Computed values

Task: estimate the HSE06+D3 result for PbCl4 (I-42m).
Answer: theoretical band gap 3.51 eV

Q: What does DD-RSH-CAM give for Zn3S2Te (I-4m2) (-1.5% uniaxial strain along [001], other dimensions held)?
A: The theoretical band gap is 2.56 eV.